Relaxed structures from a DFT study of interstitial C in GaAl3P4 (P-43m)

They can include metastable forms and reference structures, such as a clean host or a free molecule. Learned potentials proposed many of the starting structures, and made any amorphous part.

A periodic cell (Al36CGa12P48, charge +2), relaxed in r2SCAN with forces of up to 0.12 eV/Å left:
97
Lattice="5.4726 10.9453 5.4726 5.4726 5.4726 -10.9453 -5.4726 10.9453 -5.4726" pbc="T T T"
C 1.388 17.797 -14.364
Al 2.713 16.457 -13.539
P 1.344 15.032 -12.285
Ga 0.015 10.952 -10.955
Al 2.731 8.22 -10.91
Ga 5.466 10.962 -10.913
Al 2.762 13.674 -10.945
Ga -0.001 16.414 -10.915
Al 2.762 19.173 -10.902
P 1.417 12.285 -9.589
P -1.366 15.044 -9.563
P 4.109 15.054 -9.583
P 1.378 17.792 -9.575
P 4.127 20.539 -9.553
P 4.186 9.503 -9.546
Al 0.073 13.688 -8.255
Al -0.002 8.221 -8.206
Al 2.78 10.909 -8.208
Al 8.204 10.962 -8.212
Al 5.473 13.684 -8.217
Al 2.75 16.424 -8.217
Al 0.013 19.164 -8.215
Al 5.488 19.162 -8.195
Al 2.745 21.895 -8.201
Al 5.498 24.604 -8.215
Al 5.525 8.176 -8.056
P -1.304 12.281 -6.904
P 4.112 12.316 -6.855
P 4.113 17.792 -6.854
P 4.084 6.817 -6.811
P 1.368 9.584 -6.845
P 6.885 9.603 -6.799
P 6.835 15.049 -6.843
P 1.39 15.051 -6.849
P 1.376 20.527 -6.845
P 6.865 20.526 -6.834
P 4.114 23.271 -6.846
Al -2.425 13.985 -5.784
Al 2.751 2.753 -5.49
Ga 0 5.484 -5.485
Al 2.73 8.228 -5.469
Ga 5.462 10.958 -5.465
Al 8.168 13.64 -5.488
Al 2.755 13.682 -5.479
Ga 0.04 16.449 -5.502
Ga 5.469 16.425 -5.477
Al 2.754 19.163 -5.493
Al -2.725 8.202 -5.44
Ga 0.026 10.94 -5.44
P -4.101 12.318 -5.037
P 1.34 6.878 -4.116
P 4.11 9.575 -4.109
P -1.433 9.652 -4.079
P 1.389 12.321 -4.106
P 6.835 12.305 -4.092
P 9.533 15.005 -4.086
P -1.322 15.089 -4.09
P 4.113 15.054 -4.109
P 1.403 17.788 -4.124
P 6.833 17.796 -4.102
P 4.119 20.525 -4.123
Al 2.749 5.531 -2.786
Al -0.026 19.101 -2.801
Al 2.741 21.894 -2.798
Al -2.722 5.467 -2.734
Al -0.031 8.241 -2.739
Al 2.749 10.943 -2.742
Al 0.036 13.677 -2.739
Al 5.472 13.686 -2.74
Al 2.753 16.421 -2.738
Al 8.187 16.437 -2.739
P 1.335 4.161 -1.428
P -1.36 6.839 -1.372
P 4.109 6.852 -1.383
P 1.368 9.581 -1.389
P 4.104 12.32 -1.379
P 1.378 15.06 -1.38
P 6.842 15.058 -1.376
P -1.366 17.783 -1.373
P 4.1 17.808 -1.369
P 1.398 20.462 -1.437
P -1.338 12.358 -1.339
Al 2.728 8.209 -0.023
Ga 0.015 10.93 -0.001
Ga 5.468 10.943 -0.021
Al 2.741 13.686 -0.019
Ga 0.007 16.41 -0.004
P 4.098 9.572 1.345
P 1.359 12.337 1.348
P 6.851 12.319 1.337
P 4.103 15.057 1.349
P 1.378 6.851 1.366
P 1.379 17.774 1.368
Al 2.681 10.912 2.674
Al 5.479 13.681 2.671
P 4.042 12.347 4.035
Ga 5.146 10.618 5.147

A periodic cell (Al36CGa12P48, atomic moments summing to 1 μB), relaxed in r2SCAN:
97
Lattice="5.4726 10.9453 5.4726 5.4726 5.4726 -10.9453 -5.4726 10.9453 -5.4726" pbc="T T T"
P 1.306 17.708 -15.022
Al 2.718 16.382 -13.661
P 1.357 15.018 -12.299
P 4.076 17.716 -12.254
P 4.105 23.375 -12.237
Al 2.756 19.171 -10.951
Al 2.737 8.223 -10.943
Ga 0.023 10.978 -10.941
Al 2.748 13.671 -10.94
Ga 0.004 16.423 -10.947
Ga 5.477 16.403 -10.91
P 4.105 9.588 -9.574
P 1.378 12.338 -9.556
P 6.772 12.409 -9.583
P -1.369 15.064 -9.575
P 4.073 15.068 -9.566
P 1.374 17.811 -9.591
P 4.106 20.542 -9.579
Al 2.734 5.497 -8.185
Al 5.478 8.218 -8.223
Al 2.732 10.944 -8.203
Al -0.017 13.695 -8.204
Al 5.425 13.737 -8.188
Al 2.722 16.438 -8.212
Al 5.479 19.175 -8.213
Al 2.741 21.914 -8.214
Al 5.468 24.615 -8.212
Al 8.09 11.194 -8.08
P 1.382 9.542 -6.852
P 6.858 9.596 -6.862
P -1.347 12.248 -6.899
P 4.106 17.804 -6.86
P 4.115 6.863 -6.836
P 4.082 12.336 -6.839
P 1.355 15.071 -6.832
P 6.831 15.086 -6.838
P 9.575 17.806 -6.841
P 6.845 20.537 -6.839
P 1.373 20.56 -6.848
P 4.1 23.273 -6.834
Ga 0.15 16.682 -5.614
Al 2.736 2.75 -5.467
Ga -0.008 5.476 -5.464
Al -2.737 8.212 -5.47
Al 2.738 8.196 -5.459
Ga 0.021 10.915 -5.494
Ga 5.471 10.966 -5.49
Al 2.728 13.699 -5.453
Ga 5.464 16.443 -5.466
Ga 10.903 16.397 -5.471
Al 2.795 19.225 -5.501
Al -2.696 13.471 -5.417
Al 8.176 13.743 -5.418
P 1.371 6.831 -4.084
P -1.364 9.575 -4.101
P 4.113 9.595 -4.135
P 1.422 12.25 -4.127
P 6.823 12.329 -4.095
C -1.396 14.058 -4.103
P 4.096 15.07 -4.099
P 9.559 15.065 -4.065
P 6.849 17.797 -4.103
P 1.453 17.909 -4.1
P 4.143 20.545 -4.115
P -1.26 15.752 -4.023
Al 5.494 8.268 -2.782
Al -0.069 13.476 -2.792
Al 2.734 21.87 -2.768
Al 0.029 2.758 -2.706
Al -2.731 5.474 -2.739
Al 2.74 5.457 -2.709
Al 0.003 8.208 -2.73
Al 2.768 10.931 -2.731
Al 5.464 13.703 -2.73
Al 2.705 16.415 -2.741
Al 5.467 19.141 -2.74
Al 0.002 19.2 -2.732
P 1.276 15.012 -1.459
P -1.357 6.832 -1.367
P 4.093 6.941 -1.444
P 1.365 9.593 -1.372
P 4.093 12.34 -1.37
P 6.84 15.063 -1.362
P 4.087 17.781 -1.37
P 1.372 20.537 -1.36
P 1.452 4.059 -1.283
Ga 0.023 5.459 0.005
Al 2.732 8.245 -0.001
Ga 5.468 10.977 0.001
Al 2.701 13.715 -0.031
Ga -0.005 16.416 -0.025
P 4.1 9.603 1.367
P 1.37 12.338 1.364
P 6.844 12.331 1.374
P 4.101 15.045 1.371
P 1.37 17.78 1.36
Al 2.735 10.974 2.734

A periodic cell (Al36CGa12P48, charge -2), relaxed in r2SCAN with forces of up to 0.12 eV/Å left:
97
Lattice="5.4726 10.9453 5.4726 5.4726 5.4726 -10.9453 -5.4726 10.9453 -5.4726" pbc="T T T"
C 1.802 18.17 -14.604
Al 0.016 13.674 -13.668
Al 2.68 16.695 -13.731
P 1.384 15.123 -12.384
P 4.099 12.335 -12.313
P 4.144 17.826 -12.27
Al 2.702 13.721 -10.985
Ga 0 16.421 -10.962
Ga 5.459 16.425 -10.956
Al 2.884 8.16 -10.898
Ga 0.03 10.93 -10.927
Al -2.727 13.674 -10.908
Al 2.76 19.191 -10.93
P 5.983 7.039 -10.422
P 6.846 12.314 -9.569
P 1.347 12.358 -9.57
P 4.093 15.048 -9.588
P -1.374 15.07 -9.562
P 1.382 17.799 -9.582
P 4.163 9.601 -9.503
P 4.128 20.544 -9.536
Al 5.729 8.135 -8.276
Al 2.783 5.473 -8.213
Al 0.039 8.2 -8.199
Al -2.739 10.943 -8.163
Al 2.747 10.979 -8.228
Al -0.058 13.669 -8.169
Al 5.45 13.661 -8.216
Al 2.735 16.419 -8.213
Al 0.016 19.166 -8.214
Al 5.505 19.167 -8.175
Al 2.748 21.905 -8.183
P 4.183 6.865 -6.905
P 1.368 15.039 -6.853
P 6.813 15.019 -6.853
P 1.381 9.601 -6.847
P 6.849 9.626 -6.786
P -1.437 12.335 -6.757
P 4.085 12.331 -6.821
P 4.116 17.785 -6.839
P 1.383 20.524 -6.826
P 6.903 20.488 -6.785
P 4.123 23.261 -6.811
Al -2.722 8.203 -5.452
Al 2.77 8.198 -5.527
Ga -0.017 10.949 -5.468
Ga 5.455 10.948 -5.452
Al 8.142 13.604 -5.48
Al 2.73 13.693 -5.454
Ga 0.015 16.419 -5.487
Ga 5.495 16.42 -5.463
Al 2.77 19.167 -5.461
Ga 0.018 5.46 -5.444
Al -2.821 13.601 -5.217
P 1.373 6.885 -4.123
P 4.089 9.567 -4.103
P -1.44 9.654 -4.083
P 1.364 12.326 -4.087
P 6.801 12.293 -4.066
P 9.484 14.907 -4.095
P -1.323 15.094 -4.1
P 4.119 15.053 -4.089
P 1.403 17.766 -4.145
P 6.884 17.784 -4.101
P 4.126 20.524 -4.072
Al -0.044 8.246 -2.767
Al -0.01 19.079 -2.805
Al -2.71 5.445 -2.711
Al 2.716 5.505 -2.725
Al 2.731 10.946 -2.734
Al 0.006 13.716 -2.717
Al 5.483 13.695 -2.703
Al -2.726 16.404 -2.726
Al 2.76 16.434 -2.726
Al 0.044 2.69 -2.601
P 1.379 20.377 -1.462
P 4.122 6.858 -1.386
P 1.352 9.576 -1.38
P 4.105 12.314 -1.355
P 1.404 15.068 -1.352
P -1.369 17.778 -1.37
P 1.439 4.125 -1.312
P 6.872 15.052 -1.349
P 4.131 17.79 -1.349
Ga 0.001 5.467 0.001
Al 2.723 8.187 -0.024
Ga 5.48 10.946 0.022
Al 2.764 13.695 0.029
Ga 0.014 16.426 0.013
P 4.088 9.545 1.337
P 1.329 12.334 1.331
P 6.845 12.309 1.408
P 4.158 15.016 1.424
P 1.395 17.772 1.395
Al 2.635 10.896 2.635
P 3.956 12.215 3.951
Ga 5.223 10.595 5.221

A periodic cell (Al36CGa12P48, charge -1, atomic moments summing to 0.4 μB), relaxed in r2SCAN with forces of up to 0.21 eV/Å left:
97
Lattice="5.4726 10.9453 5.4726 5.4726 5.4726 -10.9453 -5.4726 10.9453 -5.4726" pbc="T T T"
Al 0.018 13.676 -13.673
Al 2.685 16.658 -13.731
P 1.381 15.122 -12.381
Al 2.707 13.713 -10.989
Ga -0.003 16.42 -10.962
Al 2.818 8.164 -10.932
Ga 0.018 10.936 -10.938
Al -2.73 13.685 -10.921
Al 2.766 19.174 -10.921
P 1.353 12.341 -9.577
P 4.09 15.046 -9.595
P -1.37 15.063 -9.566
P 1.379 17.789 -9.579
P 4.159 9.554 -9.53
P 4.128 20.536 -9.546
Al 2.777 5.481 -8.215
Al 0.023 8.213 -8.206
Al 5.738 8.204 -8.235
Al 2.749 10.947 -8.234
Al -2.743 10.956 -8.17
Al -0.045 13.667 -8.175
Al 5.445 13.66 -8.224
Al 2.74 16.415 -8.212
Al 0.013 19.155 -8.21
Al 5.502 19.156 -8.193
Al 2.749 21.904 -8.198
P 4.192 6.875 -6.913
P 1.374 15.032 -6.856
P 6.805 15.018 -6.859
P 1.382 9.589 -6.846
P 6.875 9.64 -6.767
P -1.438 12.348 -6.757
P 4.086 12.312 -6.837
P 4.109 17.796 -6.842
P 1.38 20.532 -6.84
P 6.883 20.5 -6.808
P 4.115 23.268 -6.822
Ga 0.009 5.464 -5.455
Al -2.727 8.204 -5.459
Al 2.772 8.195 -5.52
Ga -0.018 10.945 -5.477
Al 8.135 13.613 -5.485
Al 2.736 13.682 -5.464
Ga 0.027 16.419 -5.504
Ga 5.482 16.416 -5.473
Al 2.755 19.172 -5.467
Ga 5.441 10.947 -5.446
Al -2.766 13.68 -5.217
P 1.37 6.87 -4.123
P -1.438 9.648 -4.094
P 4.092 9.559 -4.099
P 1.367 12.317 -4.098
P 6.8 12.293 -4.076
P 9.48 14.915 -4.093
P -1.293 15.111 -4.071
P 4.106 15.057 -4.095
P 1.399 17.765 -4.145
P 6.862 17.781 -4.101
P 4.111 20.537 -4.081
C -3.7 12.671 -3.699
Al -0.04 8.244 -2.767
Al -0.011 19.085 -2.809
Al 0.017 2.695 -2.654
Al -2.72 5.458 -2.722
Al 2.715 5.481 -2.729
Al 2.733 10.943 -2.737
Al 0.029 13.703 -2.707
Al 5.48 13.701 -2.717
Al -2.72 16.425 -2.721
Al 2.749 16.431 -2.725
P 1.379 20.389 -1.467
P 4.112 6.841 -1.388
P -1.369 6.855 -1.373
P 1.354 9.575 -1.382
P 4.102 12.323 -1.367
P 6.867 15.063 -1.36
P -1.365 17.79 -1.365
P 4.125 17.796 -1.36
P 1.42 4.092 -1.321
P -1.337 12.351 -1.341
P 1.403 15.064 -1.343
Ga -0.003 5.452 -0.004
Al 2.724 8.187 -0.028
Ga -0.026 10.943 -0.026
Ga 5.471 10.946 0.007
Al 2.756 13.685 0.029
Ga 0.015 16.428 0.014
P 0.541 1.547 0.522
P 4.089 9.546 1.332
P 1.323 12.314 1.32
P 1.368 6.835 1.367
P 6.843 12.309 1.388
P 4.139 15.029 1.41
P 1.39 17.784 1.387
Al 2.632 10.889 2.631
P 3.956 12.215 3.954
Ga 5.207 10.571 5.209

A periodic cell (Al36CGa12P48, charge +1, atomic moments summing to 0.5 μB), relaxed in r2SCAN with forces of up to 0.18 eV/Å left:
97
Lattice="5.4726 10.9453 5.4726 5.4726 5.4726 -10.9453 -5.4726 10.9453 -5.4726" pbc="T T T"
Al 0.052 13.724 -13.672
P 1.477 15.131 -12.362
P 4.099 23.273 -12.306
P 4.152 17.816 -11.56
Al 2.741 13.682 -10.966
Ga 0.036 16.436 -10.989
Al 2.747 8.214 -10.926
Ga 0.009 10.965 -10.93
Ga 5.468 21.903 -10.947
Ga 5.627 16.181 -10.665
Al 2.61 19.406 -10.671
P 4.126 9.578 -9.568
P 1.382 12.336 -9.572
P 6.838 12.314 -9.569
P -1.333 15.089 -9.59
P 4.071 14.952 -9.457
P 1.354 17.787 -9.527
P 6.875 17.807 -9.501
P 4.138 20.641 -9.44
Al 2.738 5.477 -8.199
Al 5.485 8.204 -8.202
Al 2.744 10.941 -8.222
Al -2.742 10.956 -8.213
Al 0.003 13.699 -8.216
Al 2.733 16.418 -8.155
Al 8.241 16.401 -8.158
Al 8.202 21.889 -8.214
Al 5.497 13.622 -8.133
Al 5.471 19.166 -8.142
Al 2.733 21.986 -8.117
P 1.373 9.561 -6.88
P -1.369 12.328 -6.859
P 4.108 6.857 -6.843
P 6.853 9.591 -6.832
P 4.096 12.283 -6.813
P 6.848 15.044 -6.811
P 1.358 15.052 -6.823
P 4.095 17.791 -6.81
P 1.372 20.546 -6.815
P 6.854 20.534 -6.815
P 4.144 23.333 -6.803
Al 2.747 2.776 -5.452
Al 2.727 8.214 -5.48
Ga 0.018 10.935 -5.527
Al -2.757 13.707 -5.525
Al 2.747 13.685 -5.478
Ga 5.473 16.415 -5.45
Ga 10.93 16.408 -5.486
Ga 0.003 16.468 -5.5
Ga 5.467 10.948 -5.438
Al 8.221 13.686 -5.441
Al 2.734 19.169 -5.446
P -1.327 9.51 -4.2
P -4.129 12.344 -4.161
P -1.414 15.124 -4.189
P 1.363 6.848 -4.113
P 4.081 9.583 -4.09
P 1.385 12.292 -4.146
P 6.838 12.33 -4.082
P 4.092 15.045 -4.096
P 9.587 15.058 -4.083
P 1.364 17.792 -4.094
P 6.849 17.786 -4.099
P 4.11 20.538 -4.098
Al -2.669 10.951 -2.957
Al -0.088 13.673 -2.944
Al 2.744 5.488 -2.759
Al -0.012 8.193 -2.743
Al 5.456 8.247 -2.702
Al 2.728 10.969 -2.716
Al 5.466 13.694 -2.722
Al 2.677 16.363 -2.734
Al 5.455 19.132 -2.747
Al -0.006 19.159 -2.734
C -1.406 12.324 -2.263
P 1.353 4.128 -1.412
P -1.371 6.837 -1.376
P 4.086 6.868 -1.379
P 1.357 9.57 -1.365
P 4.093 12.33 -1.358
P 1.252 14.967 -1.399
P 6.842 15.057 -1.364
P 4.071 17.745 -1.406
P 1.365 20.527 -1.379
Ga 0.004 5.472 -0.005
Al 2.738 8.207 0.016
Ga 5.467 10.965 0.017
Al 2.705 13.686 -0.018
Ga 5.461 16.422 -0.012
Al 2.726 19.119 -0.048
P 4.078 15.055 1.347
P 4.099 9.584 1.373
P 6.846 12.336 1.367
P 1.375 17.792 1.362
Al 2.746 5.493 2.741
Al 5.457 13.694 2.712
P 4.11 12.337 4.109

A periodic cell (Al18CGa6P24, charge +2), relaxed in r2SCAN with forces of up to 0.14 eV/Å left:
49
Lattice="-5.4726 -5.4726 5.4726 -5.4726 5.4726 5.4726 -5.4726 0 -10.9453" pbc="T T T"
P -6.653 1.115 -6.985
Al -8.169 -2.673 -5.488
Ga -5.317 -0.126 -5.469
Al -8.162 1.837 -5.474
Ga -10.973 -5.276 -5.414
P -12.214 4.08 -4.201
P -9.559 -3.976 -4.094
P -6.784 -1.379 -4.096
P -4.074 1.343 -4.121
P -9.685 1.112 -3.982
Al -5.544 2.717 -2.874
Al -13.587 0.162 -2.802
Al -10.841 2.805 -2.78
Al -10.971 -2.671 -2.727
Al -8.162 -0.107 -2.653
Al -2.69 -0.003 -2.733
P -6.789 -4.074 -1.353
P -4.047 -1.353 -1.368
P -6.809 1.361 -1.402
P -12.259 1.495 -1.416
P -9.403 4.068 -1.405
P -9.598 -1.397 -1.303
P -14.845 -1.17 -1.188
Ga -10.843 0.192 -0.098
Al -8.185 -2.746 0.023
C -13.652 -1.729 -0.022
Ga -5.431 0.008 -0.02
Al -8.069 2.734 0.034
P -12.459 -1.174 1.15
P -6.818 -1.349 1.332
P -9.516 1.419 1.375
P -4.061 1.363 1.369
P -6.712 4.101 1.447
Al -2.704 -0.1 2.626
Al -5.453 -2.713 2.68
Al -8.175 -0.003 2.702
Al -13.702 0.165 2.766
Al -5.327 2.72 2.839
Al -10.887 2.756 2.758
P -9.629 -1.372 3.99
P -6.828 -4.045 4.062
P -4.079 -1.381 4.062
P -6.79 1.341 4.094
Al -8.274 -2.736 5.409
Ga -5.539 -0.126 5.436
Al -8.154 2.726 5.42
Ga -10.908 -0.019 5.454
P -6.931 -1.402 6.842
P -9.555 1.398 6.792

A periodic cell (Al18CGa6P24, charge +2), relaxed in r2SCAN with forces of up to 0.29 eV/Å left:
49
Lattice="-5.4726 -5.4726 5.4726 -5.4726 5.4726 5.4726 -5.4726 0 -10.9453" pbc="T T T"
P -6.799 1.402 -6.889
Ga -5.47 0.059 -5.472
Al -8.211 2.682 -5.461
Al -8.242 -2.47 -5.406
P -9.604 1.355 -4.08
C -9.629 -3.501 -3.99
P -6.8 -1.292 -4.045
Al -5.459 -2.728 -2.72
Al -10.921 -2.592 -2.74
Al -8.203 0.048 -2.692
Al -2.762 -0.012 -2.747
Al -10.955 2.73 -2.718
Al -5.421 2.682 -2.679
P -4.112 -1.363 -1.359
P -6.83 -4.074 -1.332
P -9.559 -1.318 -1.329
P -12.411 1.384 -1.262
P -6.836 1.378 -1.33
P -9.612 4.105 -1.348
Al -8.219 -2.713 0.031
Ga -10.934 0.009 0.046
Ga -5.484 -0.02 0.01
Al -8.215 2.725 0.023
P -14.435 0.705 0.745
P -9.563 -4.103 1.375
P -12.251 -1.457 1.382
P -6.853 -1.361 1.391
P -1.411 -1.395 1.409
P -9.588 1.383 1.391
P -4.114 1.352 1.359
P -6.861 4.106 1.369
Al -5.483 -2.728 2.73
Al -8.229 -0.001 2.749
Al -2.747 0.045 2.744
Al -5.53 2.671 2.676
Al -13.439 -0.216 2.964
P -4.107 4.002 4.033
P -6.876 -4.083 4.096
P -9.574 -1.369 4.124
P -4.154 -1.312 4.092
P -6.881 1.378 4.104
Ga -5.767 5.174 5.184
Al -8.233 -2.726 5.507
Ga -10.938 -0.014 5.497
Ga -5.523 0.038 5.469
Al -8.257 2.716 5.469
P -6.871 -1.325 6.843
P -9.6 1.374 6.858
Al -8.245 0.017 8.208

A periodic cell (Al18CGa6P24, atomic moments summing to 1 μB), relaxed in r2SCAN with forces of up to 0.14 eV/Å left:
49
Lattice="-5.4726 -5.4726 5.4726 -5.4726 5.4726 5.4726 -5.4726 0 -10.9453" pbc="T T T"
P -9.555 -1.423 -6.855
P -6.913 1.333 -6.879
P -9.555 4.045 -6.85
Al -8.191 -2.813 -5.526
Ga -5.552 0.01 -5.493
Al -8.199 2.695 -5.453
Ga -10.866 -0.055 -5.432
P -6.802 -1.497 -4.174
P -9.574 -4.147 -4.139
P -4.132 1.314 -4.089
P -12.286 4.047 -4.106
P -9.46 1.276 -4.013
Al -10.977 -2.823 -2.762
Al -8.12 -0.268 -2.671
Al -13.656 -0.066 -2.748
Al -2.738 -0.007 -2.684
Al -10.89 2.699 -2.748
P -6.897 2.052 -1.473
P -9.622 -1.511 -1.369
P -4.012 -1.517 -1.397
C -6.824 0.359 -1.354
P -12.288 1.338 -1.436
P -9.63 4.175 -1.381
Ga -10.906 0.005 -0.095
Al -8.217 -2.817 0.01
Ga -5.49 -0.289 -0.047
Al -8.323 2.952 0.117
P -12.295 -1.3 1.276
P -9.506 1.319 1.32
P -4.173 1.28 1.264
P -6.844 -1.513 1.429
P -6.811 4.154 1.431
Al -10.784 -2.517 2.574
Al -2.773 -0.05 2.677
Al -13.667 -0.003 2.716
Al -8.099 0.004 2.727
Al -10.898 2.654 2.698
Al -5.439 2.688 2.705
Al -5.45 -2.824 2.775
P -6.834 -4.148 4.141
P -9.486 -1.31 4.095
P -12.294 1.34 4.091
P -6.737 1.325 4.122
Al -8.218 -2.78 5.461
Ga -10.922 -0.009 5.465
Al -8.137 2.646 5.479
Ga -5.464 5.402 5.462
P -6.834 -1.426 6.827
P -9.543 1.322 6.851

A periodic cell (Al18CGa6P24, atomic moments summing to 1 μB), relaxed in r2SCAN with forces of up to 0.52 eV/Å left:
49
Lattice="-5.4726 -5.4726 5.4726 -5.4726 5.4726 5.4726 -5.4726 0 -10.9453" pbc="T T T"
P -6.889 1.428 -6.907
P -9.556 -1.396 -6.757
Ga -5.125 0.363 -5.821
Al -8.237 2.718 -5.435
Al -8.23 -2.75 -5.265
P -9.666 -4.175 -4.068
P -9.58 1.311 -4.077
P -6.199 -0.507 -3.984
C -7.255 -1.848 -3.791
Al -5.727 -2.77 -2.758
Al -10.983 -2.703 -2.772
Al -8.253 -0.177 -2.755
Al -13.717 0.019 -2.685
Al -2.784 -0.021 -2.726
Al -10.992 2.689 -2.731
Al -5.516 2.707 -2.719
P -4.215 -1.405 -1.411
P -6.916 1.325 -1.364
P -9.557 4.054 -1.416
P -9.627 -1.402 -1.325
P -12.364 1.399 -1.293
Al -8.118 -2.638 0.024
Ga -10.975 0.002 0.011
Ga -5.474 0.032 0.002
Al -8.246 2.709 0.039
P -9.446 -3.958 1.373
P -12.324 -1.387 1.372
P -6.807 -1.297 1.423
P -9.675 1.399 1.402
P -4.104 1.364 1.395
P -6.88 4.073 1.4
Al -13.689 -0.025 2.724
Al -5.484 -2.734 2.792
Al -8.277 0.018 2.753
Al -2.76 -0.047 2.753
Al -5.504 2.713 2.755
P -6.882 -4.121 4.124
P -9.613 -1.391 4.125
P -6.893 1.37 4.116
P -4.135 4.077 4.125
P -12.368 1.303 4.176
Al -8.223 -2.731 5.501
Ga -10.974 -0.041 5.518
Ga -5.503 0.011 5.463
Al -8.293 2.724 5.463
Ga -5.532 5.427 5.48
P -6.875 -1.32 6.848
P -6.895 4.052 6.841
P -9.623 1.358 6.872

A periodic cell (Al18CGa6P24, charge -1, atomic moments summing to 0.4 μB), relaxed in r2SCAN with forces of up to 0.28 eV/Å left:
49
Lattice="-5.4726 -5.4726 5.4726 -5.4726 5.4726 5.4726 -5.4726 0 -10.9453" pbc="T T T"
P -6.795 -1.323 -9.62
P -6.8 1.38 -6.964
Ga -10.884 -5.277 -5.454
Al -8.494 -2.751 -5.481
Ga -5.513 -0.023 -5.521
Al -8.196 2.7 -5.537
C -9.967 -3.757 -4.52
P -6.925 -1.406 -4.183
P -4.09 1.31 -4.166
P -9.595 1.366 -4.137
P -8.761 -3.948 -3.239
Al -10.931 -2.757 -3.02
Al -5.563 -2.785 -2.769
Al -8.237 -0.03 -2.773
Al -2.747 -0.048 -2.781
Al -5.424 2.654 -2.769
Al -13.674 0.014 -2.704
Al -10.994 2.707 -2.746
P -9.654 -1.39 -1.457
P -4.142 -1.395 -1.412
P -6.852 1.338 -1.401
P -15.053 -1.333 -1.342
P -12.395 1.402 -1.311
P -9.602 3.959 -1.3
Al -8.254 -2.793 -0.124
Ga -10.958 -0.001 -0.038
Ga -5.483 -0.018 -0.021
Al -8.204 2.649 0.043
P -12.235 -1.499 1.317
P -6.9 -1.396 1.292
P -4.109 1.376 1.334
P -9.607 1.323 1.389
P -6.814 4.062 1.367
Al -5.526 -2.726 2.679
Al -8.222 -0.036 2.715
Al -2.732 0.006 2.678
Al -5.454 2.738 2.754
Al -13.398 -0.395 3.007
P -6.883 -4.118 4.026
P -4.171 -1.307 4
P -9.572 -1.406 4.084
P -6.871 1.375 4.067
P -12.179 1.255 4.226
Al -8.208 -2.751 5.425
Ga -5.508 0.018 5.428
Al -8.195 2.771 5.449
Ga -10.82 -0.033 5.569
P -6.915 -1.311 6.782
P -9.515 1.404 6.885

A periodic cell (Al18CGa6P24, charge -1, atomic moments summing to 0.5 μB), relaxed in r2SCAN with forces of up to 0.23 eV/Å left:
49
Lattice="-5.4726 -5.4726 5.4726 -5.4726 5.4726 5.4726 -5.4726 0 -10.9453" pbc="T T T"
P -6.848 1.384 -6.95
Ga -5.454 0.062 -5.592
Al -8.213 -2.721 -5.527
Al -8.216 2.705 -5.549
P -9.659 -4.111 -4.266
P -6.851 -1.262 -4.26
P -9.584 1.38 -4.138
Al -5.651 -2.77 -2.915
Al -10.918 -2.747 -2.809
Al -8.192 0.012 -2.802
Al -2.811 0.006 -2.753
Al -5.504 2.748 -2.76
Al -10.933 2.781 -2.782
Al -13.635 0.006 -2.698
P -4.207 -1.392 -1.463
P -9.514 4.176 -1.466
P -9.508 -1.411 -1.432
P -12.255 1.385 -1.38
P -6.867 1.384 -1.404
P -6.403 -3.824 -0.771
Ga -10.888 -0.033 -0.054
Ga -0.081 -0.016 -0.095
Al -8.239 2.745 -0.052
Ga -5.511 -0.013 -0.042
Al -8.193 -2.662 0.116
P -12.298 -1.428 1.244
P -9.613 -4.08 1.338
P -1.422 -1.377 1.313
P -9.581 1.379 1.318
P -4.139 1.369 1.327
P -6.878 -1.257 1.458
P -6.922 4.004 1.451
Al -13.663 0.039 2.487
Al -5.504 -2.716 2.726
Al -2.758 0.005 2.674
Al -8.268 0.081 2.791
Al -5.509 2.678 2.755
C -12.498 1.424 3.075
P -6.903 -4.089 4.043
P -9.631 -1.354 4.118
P -4.117 -1.346 4.065
P -4.124 4.088 4.062
P -6.875 1.378 4.162
Al -8.237 -2.727 5.447
Al -8.322 2.74 5.443
Ga -5.487 -0.009 5.468
Ga -10.92 -0.144 5.713
P -6.851 -1.372 6.827
P -9.539 1.355 6.939
